Simulation summary

[SG4] Hf2ZrCo2Si3 (space group Cmcm), neutral Si vacancy (next to 3 Co, 4 Hf, 1 Si and 1 Zr), 48-atom cell, from the pure elements (remark: doubtful: it includes the strain energy of another functional's geometry): defect formation enthalpy ΔHf = 3.66 eV
[r2SCAN+rVV10] TiMo2Se6 (space group P3m1, no. 156), neutral Mo vacancy (VMo) (site 1 of 2), 36-atom cell, from the pure elements: defect formation enthalpy ΔHf = 5.56 eV
[DFT (PBEsol)] InAsS3, neutral antisite As on the S sublattice (AsS) (next to 2 As and 1 In) in a sheet, 20-atom cell, from the pure elements: defect formation enthalpy ΔHf = 1.29 eV
[HSE06 hybrid DFT] Sc2Ag2SnS6 (space group C2/m, no. 12), neutral antisite Ag on the Sc sublattice (AgSc), 33-atom cell, from the pure elements (remark: doubtful: it includes the strain energy of another functional's geometry): defect formation enthalpy ΔHf = 6.71 eV
[HSE06 hybrid DFT] SrIr2GaSn (space group P4/nmm, no. 129), neutral Ir vacancy (VIr) (4-fold site), 30-atom cell, from the pure elements (remark: doubtful: it includes the strain energy of another functional's geometry): defect formation enthalpy ΔHf = 1.11 eV
[PET-OMat-S (machine-learned potential)] W3VS4Se4 (space group P3m1, no. 156), neutral S vacancy (Vac(S)) (site 1 of 4), 36-atom cell, from the pure elements (remark: doubtful: it includes the strain energy of another functional's geometry): defect formation enthalpy ΔHf = 3.25 eV
[DFT (PBEsol)] Ti2Sn2S5Se3 (space group Cm), neutral Sn-on-Se antisite (next to 2 Sn and 1 Ti), 24-atom cell, from the pure elements: defect formation enthalpy ΔHf = -0.41 eV
[r2SCAN meta-GGA] RhPd12Ag3 (space group P4/mmm, no. 123), neutral Pd vacancy (VPd) (site 2 of 5), 32-atom cell, from the pure elements: defect formation enthalpy ΔHf = 1.14 eV
[vdW-DF] BaOs4Sb12 (space group Im-3, no. 204), neutral Os vacancy (VOs), 34-atom cell, from the pure elements (remark: doubtful: it includes the strain energy of another functional's geometry): defect formation enthalpy ΔHf = 0.36 eV
[HSE06 hybrid DFT] NiAuZn6 (space group P4/mmm), neutral O interstitial, 32-atom cell, from the pure elements (remark: doubtful: it includes the strain energy of another functional's geometry): defect formation enthalpy ΔHf = 0.83 eV
[OFR2] YTaAl (space group P4/nmm, no. 129), neutral antisite Ta on the Al sublattice (TaAl), 24-atom cell, from the pure elements (remark: doubtful: it includes the strain energy of another functional's geometry): defect formation enthalpy ΔHf = 2.09 eV
[r2SCAN meta-GGA] Pb5Se3Te2 (space group Immm), neutral Pb-on-Se antisite (site 1 of 2), 30-atom cell, from the pure elements: defect formation enthalpy ΔHf = 2.88 eV